Calculated properties

Calculations on one Mo atom adsorbed on two Cu monolayers grown pseudomorphically on Ir(111) with RPBE (remark: not checked against measurements; the adatom is metastable, as it's lower once it enters or rearranges the surface; functionals disagree on its spin; the added element's arrangement is assumed) yield an adatom migration barrier for hopping in the most favorable direction of 0.009 eV and an activation barrier for atomic exchange between the adatom and the surface layer of 0.396 eV.
With DFT-PBEsol, we obtain for the step along [010] on the (100) surface of cubic titanium nitride (Fm$\bar{3}$m, cubic) (vicinal model: unreconstructed (301), single-height steps, terrace width = 6.3 Å) (remark: the same calculation in r2SCAN+rVV10 missed its lab check) an E$_{step}$ per period along the step of 1076 meV and a ledge energy per unit length of 255.5 meV/Å.
With r²SCAN+rVV10, we obtain for SiF$_4$ on the (101) face of low-cristobalite SiO$_2$ bearing 4.9 single silanol groups per nm² (adsorbed as the whole molecule, 0.61 per square nanometre) an adsorption-induced deformation energy of the surface of 0.01 eV, an adsorbate distortion energy of 0.01 eV, an interaction energy between the distorted adsorbate and distorted surface of -0.38 eV, an adsorption energy contribution from nonlocal vdW correlation of -0.17 eV, an adsorption ΔZPE of 0.02 eV and a maximum harmonic frequency of the adsorbate of 1022 cm^-1.
With RPBE, we obtain for the rock-salt TiC(001) / hcp Ru(0001) junction (stacking from bottom to top, 10:15 coincidence cell, strain ≤ 1.3%, close-packed rows rotated by 4° from one crystal to the next) (remark: the same calculation in r2SCAN missed its lab check; an idealized interface) a W$_{ad}$ (Ru on TiC) of 2.54 J m⁻².
Calculations on rutile TiO2 ((101) film strained 25% of the way to the lattice of RuO2, space group P21/c) with HSE06 on r²SCAN+rVV10 geometries (remark: not checked against measurements) yield a calculated E$_{gap}$ of 3.41 eV.
With PBEsol ΔSCF on r²SCAN+rVV10 geometries, we obtain for a Cl atom (in Cl3Hf; bonded to Hf, and to In of the surface) of the adsorbed product of the step HfCl4 → HfCl3* + Cl* on bare (111) surface of cubic bixbyite In$_2$O$_3$ (adsorbate coverage of 0.56 per nm²) (remark: not checked against measurements; the product may have lower forms) a chemical shift ΔE$_b$ of the chlorine 2p3/2 binding energy relative to chlorine bonded to hafnium in HfCl$_4$ vapour of -2.56 eV.
Calculations on a nitrogen interstitial ($\mathrm{N_{i}}$) in 3C-silicon carbide (3C polytype, charge 0, spin 1/2, about C2v symmetry, nucleus: C with 4 Si at 1.85 to 1.89 Å, 2.79 Å from the atom with the most spin, mean of 4 alike) with DFT-HSE06 yield an A(¹³C) principal value (smallest in magnitude) of 13.4 MHz, an A(¹³C) principal value (second largest in magnitude) of 13.6 MHz, a largest-magnitude principal value of the ¹³C hyperfine tensor of 21.4 MHz and a part of the ¹³C hyperfine constant a$_{iso}$ due to core-electron spin polarization of -2.16 MHz.
With ωB97M-V//PBE0-D3(BJ), we obtain for the gas-phase reaction PdCp2 → PdCp + Cp (remark: not checked against measurements; unsure, as CCSD(T) disagrees; a ground state's spin is unsure; a structure keeps a stray imaginary mode) a BDE at 298 K of 232.1 kJ mol⁻¹, a Δ$_r$G (298 K, 1 bar) of 175 kJ mol⁻¹, a Δ$_r$G (500 K, 1 bar) of 134 kJ mol⁻¹ and a Δ$_r$G (700 K, 1 bar) of 94 kJ mol⁻¹.
With optB88-vdW//rev-vdW-DF2, we obtain for the elementary step CHNC(CH₃)NC* + * → CNC(CH₃)NC* + H* on Ru(0001) (remark: the same calculation in rev-vdW-DF2 missed its lab check) an activation energy from the adsorbed reactant of 0.47 eV.
With B2GP-PLYP-D3(BJ)//ωB97X-D3(BJ), we obtain for the gas-phase dissociative electron attachment e⁻ + HtBu-amd → CH3C(NH)NC(CH3)3⁻ + tBu (parent molecule: N,N'-di-tert-butylacetamidine) (remark: not checked against measurements) a thermochemical threshold at 0 K of 1.17 eV.
With scalar-relativistic r²SCAN, we obtain for a neutral Co atom interacting with a second neutral Co atom in vacuum (state: lowest found, ratio: interaction energy / unscreened nuclear repulsion energy) (remark: not checked against measurements; r2SCAN's free Co atom has a configuration that isn't the lowest in CCSD(T)) a screening function at r = 1.4 Å of 0.000807, a screening function at r = 1.5 Å of 0.000363, a screening function at r = 1.6 Å of 7.3e-05, a screening function at r = 1.8 Å of -0.000250 and a screening function at r = 2 Å of -0.000386.
Calculations on oxygen interstitial in low-density a-InGaZnO$_4$ with a density of 4.75 g cm⁻³ (at a site where it rests at charge 0 as a peroxide ion, with O bonded to Zn at 1.95 Å, In at 2.15 Å, and O bonded to Zn at 2.12 Å, In at 2.29 Å, In at 2.31 Å, Fermi level at the conduction band minimum, against ½O2) with DFT-r2SCAN (remark: a learned potential made the glass; not checked against measurements, and a related check on crystals missed; one site in one model) yield an E$_{form}$, charge state 0 of 0.77 eV and an E$_{form}$, charge state -2 of -0.99 eV.
With DD-r²SCAN, we obtain for a ruthenium-for-zirconium substitution ($\mathrm{Ru_{Zr}}$) in baddeleyite (zirconia) (total magnetic moment 1 μB for q = -3 and 0 μB for q = -4, metastable configuration at q = -3) (remark: one charge is never the lowest (negative U)) a charge-state transition level (3-/4-) referenced to the VBM of 5.13 eV and a charge-state transition level (3-/4-) under the CBM of 0.88 eV.
With ωB97M-V//ωB97X-D3(BJ), we obtain for the gas-phase dissociation SnCl(NMe2)⁻ → SnCl + NMe2⁻ (remark: not checked against measurements) a dissociation energy at 0 K of 3.13 eV.
Calculations on the reaction Rh(cyclo[CH2CH2CHCHCH2CHCHCH])(acac)* → Rh(acac)* + cyclo[CH2CH2CHCHCH2CHCHCH]* on Rh(211) (acac: acetylacetonate) with optB88-vdW//rev-vdW-DF2 (remark: the same calculation in rev-vdW-DF2 missed its lab check) yield an activation energy from the adsorbed reactant of 0.51 eV.
With DFT (LDA), we obtain for Al$_{0.67}$Sc$_{0.33}$N (wurtzite), B content 12.5% of cation sites (zero external stress, random alloy modelled by one Al$_{26}$Sc$_{16}$B$_6$N$_{48}$ SQS) (remark: not checked against measurements) a lattice constant a of 3.224 Å and a cell parameter c of 4.799 Å.